First-principles data

Within DFT (LDA), monolayer AlGaSSe2 in the α-In2Se3 structure (bottom to top: Se-Al-S-Ga-Se) (polar form = the one with the fourfold metal at the bottom, this one polar too but AbBaC-stacked, on a lattice relaxed for itself) (remark: not checked against measurements) is found to have an energy relative to the polar form of 3.84 meV per 5-atom cell.

The band of the symmetric C-H stretch of CH3 bonded to Si (3 modes per cell) at the reacting site after the step O-H* + SiMe3(NMe2) → O-SiMe3* + HNMe2 on hydroxylated (001) surface of monoclinic ZrO2 with 7.5 bridging OH groups per nm² (slab model with a cell area of 1.1 nm²) was studied in r²SCAN+rVV10 (remark: such values missed their lab check in r2SCAN+rVV10; the product may have lower forms), where its harmonic wavenumber of the band's lowest mode equals 3001 cm-1 and its harmonic wavenumber of the band's highest mode equals 3007 cm-1.